hexagonal In2N2Sr in P63/mmc, #194; r²SCAN + SOC (remark: The undoped crystal's own electrons and holes change the coefficient by 10 μV/K or more up to 10¹⁹ per cm³ at 900 K, and the second set's often at heavier doping and lower temperature too. Those values hang on the gap, and on giving electrons and holes the same relaxation time. r2SCAN usually makes a gap too narrow. HSE06 gives these bands a gap of 1.12 eV); undoped Seebeck coefficient (a, 300 K) -953 μV/K; undoped Seebeck coefficient (c, 900 K) -84 μV/K
Co3TeO8 in C2/m; r²SCAN+U+rVV10; electrons per atom (filled shells, O 2p) 4.9; band centre from the valence band top (filled shells, O 2p) -3.54 eV
Ba4AgAuI2 in P2/m, 197Au Mössbauer spectrum; r²SCAN+rVV10; quadrupole splitting (Au) -0.51 mm/s; field gradient Vzz (Au) -4.79 ×10²¹ V/m²; field gradient's asymmetry (Au) 0.25
rhombohedral MgO6Ti3 in R-3, #148; r²SCAN+U shifted to the HSE06 gap; direct absorption at 589 nm 46 per μm; efficiency of an ideal solar cell 0.5 μm thick by direct absorption 26.9 %
tetragonal AsBaZr in P4/nmm, #129; r²SCAN+rVV10; field gradient's asymmetry (Zr) 0.03
YB12/InGaP2 (001) interface; r²SCAN with HSE06 band edges (remark: this method failed its lab check); electron barrier 0.62 eV; hole barrier 1.12 eV
triclinic Ni9O10 in P-1, #2; r2SCAN meta-GGA; mean field temperature 465 K; Curie Weiss temperature -396 K; magnon bandwidth 162 meV
monoclinic CuO9S3 in Cc, #9; r2SCAN meta-GGA; rms displacement at 298 K (Cu, a) 0.119 Å; rms displacement at 298 K (Cu, b) 0.114 Å; rms displacement at 298 K (Cu, c) 0.106 Å; rms displacement at 298 K (S, a) 0.135 Å; rms displacement at 298 K (S, b) 0.117 Å; rms displacement at 298 K (S, c) 0.136 Å
orthorhombic IrRhSr in Imma, #74; r2SCAN meta-GGA; field gradient Vzz (Ir) -12.4 ×10²¹ V/m²; field gradient's asymmetry (Ir) 0.20; quadrupole coupling size (Ir) 246 MHz; highest NQR line (Ir) 124 MHz
cubic PbTiO3 (100)/orthorhombic Bi2GeO5 (100) heterojunction; r²SCAN+rVV10 with HSE06 band edges (remark: this method missed its lab check); conduction offset (film less substrate) 0.60 eV
rhombohedral S3TiV in R-3, #148; r²SCAN + SOC; orbital moments (spins along [1 0.03 0], V) -0.023 μB
monoclinic AuGeSn2Te4 in P2/m, #10, 197Au Mössbauer parameters; r²SCAN+rVV10; quadrupole splitting (Au) 0.32 mm/s; field gradient Vzz (Au) 2.87 ×10²¹ V/m²; field gradient's asymmetry (Au) 0.59
tetragonal MgNi2Pt9 in P4/mmm, #123; r²SCAN + SOC; magnetic anisotropy constant 1.15 MJ/m³; magnetic anisotropy energy 0.63 meV per magnetic atom
a-Si3N4, Ru replacing Si (RuSi); HSE06 hybrid DFT (remark: this method failed its lab check in oxides; a learned potential made the glass); standard deviation over sites of the transition level above valence band (+1/0) 0.31 eV; standard deviation over sites of the transition level above valence band (0/-1) 0.34 eV; standard deviation over sites of the transition level above valence band (-1/-2) 0.47 eV
monoclinic AgIrS2 in P2/c, #13; r2SCAN meta-GGA; field gradient Vzz (Ir) 13.4 ×10²¹ V/m²; field gradient's asymmetry (Ir) 0.16; quadrupole coupling size (Ir) 264 MHz; highest NQR line (Ir) 132 MHz
orthorhombic CoPt2Rh in Cmmm, #65; r²SCAN + SOC; magnetic anisotropy constant 1.01 MJ/m³; magnetic anisotropy energy 0.35 meV per magnetic atom; magnetic anisotropy field 3.8 T; magnetic hardness parameter 1.70; bound on the energy product 87 kJ/m³